{"formula": "gallium zinc oxide (amorphous, 1 Ga per 2 Zn)", "case": "Ga atom (neighbours O at 1.91, 1.93, 1.93, 1.96 and 1.97 Å; nearest metal Zn at 2.77 Å; 3.17 Å from the defect) at interstitial H (charge +1; as a hydroxyl; nearest metals Zn at 2.5 Å, Zn at 2.5 Å, Zn at 2.7 Å, Zn at 2.9 Å and Zn at 3.2 Å)", "xc": "HSE06 on r²SCAN geometries", "remark": "such values missed their lab check; a learned potential made the glass; includes a lasting rearrangement of the glass", "⁷¹Ga quadrupolar coupling constant C_Q [MHz]": 18.8, "asymmetry parameter of the nuclear quadrupole interaction": 0.79}
{"formula": "3C-SiC", "sg": "F-43m", "case": "Y on C's site, with the pure elements as reservoirs", "xc": "hybrid DFT (HSE06)", "remark": "a hybrid suits this metal reservoir poorly; not checked against measurements", "formation energy with the Fermi level at midgap [eV]": 9.05, "thermodynamically stable charge state at EF = E_VBM + Eg/2 [e]": 2, "defect formation energy ΔHD,q (q = +4, EF = EV) [eV]": 5.47, "defect formation energy ΔHD,q (q = +3, EF = EV) [eV]": 5.73, "defect formation energy ΔHD,q (q = +2, EF = EV) [eV]": 6.83, "defect formation energy ΔHD,q (q = +1, EF = EV) [eV]": 8.47}
{"formula": "amorphous Ga2O3", "case": "O atom (neighbours Ga at 1.88 Å (which has 5 O), Ga at 1.89 Å (3 O), Ga at 1.95 Å (6 O); 3.36 Å from the defect) at an O vacancy (charge +1; the missing O was bonded to 2 Ga; nearest metals Ga at 1.9 Å, Ga at 2.9 Å, Ga at 3.1 Å, Ga at 3.4 Å and Ga at 3.5 Å)", "xc": "HSE06 on r²SCAN geometries", "remark": "not checked against measurements; a learned potential made the glass; this form is never the stable one in HSE06", "one-third of the trace of the ¹⁷O hyperfine tensor [MHz]": -46.8, "¹⁷O hyperfine tensor eigenvalue closest to zero [MHz]": -32.4, "¹⁷O hyperfine principal value (intermediate in magnitude) [MHz]": -33.1, "¹⁷O hyperfine principal value (largest in magnitude) [MHz]": -75.0}
{"formula": "reaction 3 MoH2Cp2(g) + 1/3 Si3H8(g) → Mo3Si(s) + 6 CpH(g) + 4/3 H2(g)", "xc": "ωB97M(2) with measured sublimation enthalpies and rev-vdW-DF2's formation energy of the solid", "remark": "the same calculation in ωB97M-V missed its lab check", "change in enthalpy on reaction, ΔH, at 298 K [eV]": -0.71}